When Ti substituting for Hf (next to 3 C and 3 N) in Hf3Zr2C2N3 [C2/m] (1 in 9) is calculated with r2SCAN meta-GGA, the lattice constant a is 5.617 Å, the b lattice parameter is 3.239 Å, the lattice constant c is 13.35 Å, the mean dopant–neighbour distance over the 6 closest atoms is 2.250 Å and the ΔV/V (per-atom volumes) is -1.074 %.
We ran r2SCAN meta-GGA on substitutional phosphorus on the tellurium site (3-fold site) in Fe3 Te4 [R-3] (1 of 16 replaced) and found that its lattice constant a is 9.914 Å, its lattice constant c is 11.41 Å, its mean dopant–neighbour distance over the 3 closest atoms is 2.249 Å and its ΔV/V (per-atom volumes) is -1.083 %.
When Bi substituting for Ni in wolframite-type NiMoO4 [P2/c] (1 in 4) is calculated with r2SCAN meta-GGA (remark: not the ground state), the lattice constant a is 4.747 Å, the b lattice parameter is 5.700 Å, the lattice constant c is 5.007 Å, the mean dopant–neighbour distance over the 6 closest atoms is 2.282 Å and the ΔV/V (per-atom volumes) is 7.611 %.
We ran DFT (PBEsol) on RbAgGaF6 [C2] and found that its lattice constant a is 5.735 Å, its b lattice parameter is 9.407 Å, its lattice constant c is 5.908 Å, its calculated density is 3.931 g/cm^3, its average distance from each atom to its closest neighbor is 2.024 Å and its angle between the a and c axes of the conventional cell is 91.78 deg.